DFT results

Q: What does LAK give for orthorhombic PtCoGeSi (space group Pmn2₁, #31)?
A: The computed band-gap energy is 0.00 eV.